Computed values

Compound	Symmetry	System	Theory	Remark	Result
CaNi₂Ge₂	I4/mmm, no. 139	-	PBEsol	not checked against measurements	(ρ₀λ)_a, constant mean free path 9.00 ×10⁻¹⁶ Ω m²; ρ₀λ product along c (constant mean free path approximation) 11.2 ×10⁻¹⁶ Ω m²; (ρ₀λ)_avg, average over transport directions, constant mean free path 9.63 ×10⁻¹⁶ Ω m²
Lu₅Pb₃	P6₃/mcm, no. 193	crystal structure from r2SCAN	r2SCAN + spin-orbit coupling	-	(ρ₀λ)_a, constant mean free path 57.2 ×10⁻¹⁶ Ω m²; ρ₀λ product along c (constant mean free path approximation) 31.3 ×10⁻¹⁶ Ω m²; ρ·λ (constant-MFP model, with ρ taken as 3/Tr σ) 44.8 ×10⁻¹⁶ Ω m²
LuNiGa₄	Cmcm, no. 63	r2SCAN-relaxed structure, a < c < b	r2SCAN + spin-orbit coupling	-	(ρ₀λ)_a, constant mean free path 11.9 ×10⁻¹⁶ Ω m²; product of bulk resistivity and electron mean free path for current along b, with constant mean free path 26.3 ×10⁻¹⁶ Ω m²; ρ₀λ product along c (constant mean free path approximation) 14.9 ×10⁻¹⁶ Ω m²; ρ·λ (constant-MFP model, with ρ taken as 3/Tr σ) 15.8 ×10⁻¹⁶ Ω m²
Hg₂AsF₆	C2/m, no. 12	r2SCAN-relaxed structure, a < c < b	HSE06	without dispersion, so weakly bound layers or chains may lie too far apart	ρ·λ (constant-MFP model, with ρ taken as 3/Tr σ) 55.3 ×10⁻¹⁶ Ω m²
Lu5Pt3	P63/mcm	r2SCAN structure	PBEsol	-	(ρ₀λ)_a, constant mean free path 25.2 ×10⁻¹⁶ Ω m²; ρ₀λ product along c (constant mean free path approximation) 12.8 ×10⁻¹⁶ Ω m²; ρ·λ (constant-MFP model, with ρ taken as 3/Tr σ) 19.0 ×10⁻¹⁶ Ω m²
ZrOs₂	P6₃/mmc, no. 194	crystal structure from r2SCAN	r2SCAN	-	(ρ₀λ)_a, constant mean free path 20.1 ×10⁻¹⁶ Ω m²; ρ₀λ product along c (constant mean free path approximation) 11.3 ×10⁻¹⁶ Ω m²; ρ·λ (constant-MFP model, with ρ taken as 3/Tr σ) 15.9 ×10⁻¹⁶ Ω m²
CaNi₂P₂	I4/mmm, no. 139	-	r2SCAN	not checked against measurements	(ρ₀λ)_a, constant mean free path 13.8 ×10⁻¹⁶ Ω m²; ρ₀λ product along c (constant mean free path approximation) 10.1 ×10⁻¹⁶ Ω m²; (ρ₀λ)_avg, average over transport directions, constant mean free path 12.3 ×10⁻¹⁶ Ω m²
Ba₃Sn₅	Cmcm, no. 63	geometry optimized at the r²SCAN level, axis convention b < a < c	LAK	-	(ρ₀λ)_a, constant mean free path 50.5 ×10⁻¹⁶ Ω m²; product of bulk resistivity and electron mean free path for current along b, with constant mean free path 38.4 ×10⁻¹⁶ Ω m²; ρ₀λ product along c (constant mean free path approximation) 35.7 ×10⁻¹⁶ Ω m²; ρ·λ (constant-MFP model, with ρ taken as 3/Tr σ) 40.6 ×10⁻¹⁶ Ω m²
LuIr₃B₂	P6/mmm, no. 191	-	RPBE	not checked against measurements; the phonons aren't converged; the lattice has imaginary phonons at 295 K in one or more functionals	(ρ₀λ)_a, constant mean free path 27.9 ×10⁻¹⁶ Ω m²; ρ₀λ product along c (constant mean free path approximation) 8.02 ×10⁻¹⁶ Ω m²; (ρ₀λ)_avg, average over transport directions, constant mean free path 15.3 ×10⁻¹⁶ Ω m²
Ti₅CuSb₃	P6₃/mcm, no. 193	crystal structure from r2SCAN	PBEsol	-	(ρ₀λ)_a, constant mean free path 35.1 ×10⁻¹⁶ Ω m²; ρ₀λ product along c (constant mean free path approximation) 12.8 ×10⁻¹⁶ Ω m²; ρ·λ (constant-MFP model, with ρ taken as 3/Tr σ) 22.2 ×10⁻¹⁶ Ω m²
B2 PdBe	Pm3̄m, no. 221	-	HSE06	not checked against measurements; the lattice has imaginary phonons at 295 K in one or more functionals	ρ₀λ product (constant mean free path approximation) 8.44 ×10⁻¹⁶ Ω m²
Li₂BaMg₂Ge₂	R3̄m, no. 166	crystal structure from r2SCAN	r2SCAN + spin-orbit coupling	its Fermi surface is small, so slight doping could change this greatly	(ρ₀λ)_a, constant mean free path 297 ×10⁻¹⁶ Ω m²; ρ₀λ product along c (constant mean free path approximation) 302 ×10⁻¹⁶ Ω m²; ρ·λ (constant-MFP model, with ρ taken as 3/Tr σ) 298 ×10⁻¹⁶ Ω m²
β-ZrNiH	Cmcm, no. 63	r2SCAN-relaxed structure, a < c < b	r2SCAN + spin-orbit coupling	-	(ρ₀λ)_a, constant mean free path 7.15 ×10⁻¹⁶ Ω m²; product of bulk resistivity and electron mean free path for current along b, with constant mean free path 32.0 ×10⁻¹⁶ Ω m²; ρ₀λ product along c (constant mean free path approximation) 9.25 ×10⁻¹⁶ Ω m²; ρ·λ (constant-MFP model, with ρ taken as 3/Tr σ) 10.7 ×10⁻¹⁶ Ω m²
rubidium-intercalated graphite (RbC₈)	-	relaxed using the r2SCAN functional, a the shortest axis and c the longest	r2SCAN + spin-orbit coupling	-	(ρ₀λ)_a, constant mean free path 15.3 ×10⁻¹⁶ Ω m²; product of bulk resistivity and electron mean free path for current along b, with constant mean free path 15.3 ×10⁻¹⁶ Ω m²; ρ₀λ product along c (constant mean free path approximation) 181 ×10⁻¹⁶ Ω m²; ρ·λ (constant-MFP model, with ρ taken as 3/Tr σ) 22.0 ×10⁻¹⁶ Ω m²
SrPtIn	Pnma, no. 62	geometry optimized at the r²SCAN level, axis convention b < a < c	PBEsol	-	(ρ₀λ)_a, constant mean free path 21.8 ×10⁻¹⁶ Ω m²; product of bulk resistivity and electron mean free path for current along b, with constant mean free path 12.5 ×10⁻¹⁶ Ω m²; ρ₀λ product along c (constant mean free path approximation) 26.8 ×10⁻¹⁶ Ω m²; ρ·λ (constant-MFP model, with ρ taken as 3/Tr σ) 18.4 ×10⁻¹⁶ Ω m²
AgTe3	Im-3m	r2SCAN structure	r2SCAN + spin-orbit coupling	without dispersion, so weakly bound layers or chains may lie too far apart; the lattice has imaginary phonons at 295 K in one or more functionals	ρ₀λ product (constant mean free path approximation) 14.9 ×10⁻¹⁶ Ω m²